ZnIr₂Cr in P4/mmm, tetragonal by PBEsol → V/N 13.1 A^3/atom
Au2Ag2SnBi in I4mm, (100) surface, 8.3 Å film by HSE06 → calculated bandgap 0.00 eV
Mn₂CaI₆ in P3̄1m, trigonal by r2SCAN+rVV10 → largest single-site spin moment (m_max) 4.647 μ_B
BSi₂As in I4̄2d, tetragonal by r2SCAN → calculated bandgap 0.27 eV
MnP-type SnPd (110) surface, t_film = 5.0 Å by HSE06 → calculated bandgap 0.00 eV [experiment: bulk SnPd (B31, Pnma): band gap = 0 eV (a metal, no gap)]
MgZn2Te3 in Cc, Se substituting for Te (site 3 of 3), 1 in 18 by PET-OMAD-S (machine-learned potential) → substitutional energy -0.47 eV
Pt₃Ni₂Ru in Amm2, orthorhombic by r2SCAN → mean interatomic distance between platinum and its 12 nearest neighbouring atoms 2.705 Å
niobium pentaiodide (NbI₅) in P2₁/c, monoclinic, substitutional Se on the I site (site 2 of 5), site fraction 1/20 by rev-vdW-DF2 → calculated maximum bandgap in the neighbourhood of the Fermi energy 0.423 eV, calculated ε(lowest unoccupied) − ε(highest occupied) 0.000 eV [experiment: undoped NbI5 (phase not stated): band gap = 1.0 eV]
CsHg2InSe4 in I222, (001) surface, 13.8 Å film by HSE06 → average nearest-neighbor distance ⟨dNN⟩ 2.644 Å, distance between the top and bottom atomic planes of the slab 12.88 Å, min. internuclear distance 2.454 Å
ZrNiSi in I4/mmm, (100) surface, 11.1 Å film by PET-OMat-S (machine-learned potential) → surface formation energy 2.15 J/m^2
SnLa, (001)-oriented film, thickness t ≈ 13 Å by HSE06 → electron work function 3.17 eV
CsOsNO3 in Pnma, (010) surface, 3.6 Å film by r2SCAN → EA 3.46 eV